Computed values

At the HSE06 level, the complex formed by an In vacancy defect and Se at the P position in ZB InP (minimum-energy configuration at every charge state) (remark: the spin is unsure) shows an ε(0/-1) − E_VBM at ΔV/V = -1.5% (hydrostatic) of 0.386 eV, an ε(0/-1) − E_VBM at ΔV/V = +1.5% (hydrostatic) of 0.475 eV, an Ev-referenced 0/-1 charge-state transition energy at -2% biaxial strain in the (001) plane, most favourable orientation of 0.316 eV, an Ev-referenced 0/-1 charge-state transition energy at +2% biaxial strain in the (001) plane, most favourable orientation of 0.368 eV, a Fermi level above EV at which the stable charge state changes between 0 and -1, for the lowest-energy defect orientation at -1% strain under uniaxial stress along [110] of 0.361 eV and a Fermi level above EV at which the stable charge state changes between 0 and -1, for the lowest-energy defect orientation at +1% strain under uniaxial stress along [110] of 0.419 eV.
According to HSE06, the complex formed by Mg at the Si position and Be at the Si position in 4H-SiC (minimum-energy configuration at every charge state) (remark: the spin is unsure; not checked against measurements) has an ε(0/-1) − E_VBM at ΔV/V = -1.5% (hydrostatic) of 0.684 eV, an ε(0/-1) − E_VBM at ΔV/V = +1.5% (hydrostatic) of 0.692 eV, a (0/-1) charge transition level above the VBM at +2% biaxial strain in the (001) plane of 0.678 eV, a Fermi level above EV at which the stable charge state changes between 0 and -1, for the lowest-energy defect orientation at -1% strain under uniaxial stress along [100] of 0.591 eV and a Fermi level above EV at which the stable charge state changes between 0 and -1, for the lowest-energy defect orientation at +1% strain under uniaxial stress along [100] of 0.668 eV.
At the HSE06 level, the complex formed by Zn at the Al position and Be at the Al position in w-AlN (minimum-energy configuration at every charge state) (remark: the pair may not be bound; not checked against measurements) shows an ε(-1/-2) − E_VBM at ΔV/V = -1.5% (hydrostatic) of 1.757 eV, an ε(-1/-2) − E_VBM at ΔV/V = +1.5% (hydrostatic) of 1.730 eV, a (-1/-2) charge transition level above the VBM at -2% biaxial strain in the (001) plane of 1.866 eV, a (-1/-2) charge transition level above the VBM at +2% biaxial strain in the (001) plane of 1.578 eV, a Fermi level above EV at which the stable charge state changes between -1 and -2, for the lowest-energy defect orientation at -1% strain under uniaxial stress along [100] of 1.774 eV and a Fermi level above EV at which the stable charge state changes between -1 and -2, for the lowest-energy defect orientation at +1% strain under uniaxial stress along [100] of 1.713 eV.
According to HSE06, Al on Hf's site next to Ta on Hf's site in monoclinic HfO2 (space group P21/c) (in its lowest form at each charge) (remark: the supercell may bias an open shell's anisotropy; its two charges lie on unlike sites or axes; not checked against measurements) has an ε(0/-1) − E_VBM at ΔV/V = -1.5% (hydrostatic) of 4.913 eV, an ε(0/-1) − E_VBM at ΔV/V = +1.5% (hydrostatic) of 4.822 eV, a (0/-1) charge transition level above the VBM at -2% biaxial strain in the (001) plane of 4.977 eV, a (0/-1) charge transition level above the VBM at +2% biaxial strain in the (001) plane of 4.801 eV, a thermodynamic transition level ε(0/-1) relative to the valence band maximum, uniaxial stress along [100] giving -1% strain of 4.914 eV and a thermodynamic transition level ε(0/-1) relative to the valence band maximum, uniaxial stress along [100] giving +1% strain of 4.803 eV.
At the HSE06 level, the complex formed by a B vacancy defect and Si at the B position in zincblende BN (minimum-energy configuration at every charge state) (remark: not checked against measurements) shows an ε(-1/-2) − E_VBM at ΔV/V = -1.5% (hydrostatic) of 3.013 eV, an ε(-1/-2) − E_VBM at ΔV/V = +1.5% (hydrostatic) of 2.937 eV, an Ev-referenced -1/-2 charge-state transition energy at -2% biaxial strain in the (001) plane, most favourable orientation of 2.959 eV, an Ev-referenced -1/-2 charge-state transition energy at +2% biaxial strain in the (001) plane, most favourable orientation of 2.721 eV, a Fermi level above EV at which the stable charge state changes between -1 and -2, for the lowest-energy defect orientation at -1% strain under uniaxial stress along [110] of 2.975 eV and a Fermi level above EV at which the stable charge state changes between -1 and -2, for the lowest-energy defect orientation at +1% strain under uniaxial stress along [110] of 2.907 eV.
According to HSE06, the complex formed by F at the O position and Al at the Y position in C-type Y₂O₃ (minimum-energy configuration at every charge state) (remark: the supercell may bias an open shell's anisotropy; its two charges lie on unlike sites or axes; not checked against measurements) has an ε(0/-1) − E_VBM at ΔV/V = -1.5% (hydrostatic) of 5.269 eV, an Ev-referenced 0/-1 charge-state transition energy at -2% biaxial strain in the (001) plane, most favourable orientation of 5.270 eV, a Fermi level above EV at which the stable charge state changes between 0 and -1, for the lowest-energy defect orientation at -1% strain under uniaxial stress along [110] of 5.090 eV and a Fermi level above EV at which the stable charge state changes between 0 and -1, for the lowest-energy defect orientation at +1% strain under uniaxial stress along [110] of 5.004 eV.